{"formula": "chalcopyrite AIS", "case": "Ag-site Ir, 1 in 8", "xc": "DD-RSH-CAM", "remark": "doubtful", "calculated energy of the lowest unoccupied state relative to the highest occupied state [eV]": 0.000, "total spin moment per cell [μB]": 2, "maximum atom-resolved spin moment [μB]": 1.207}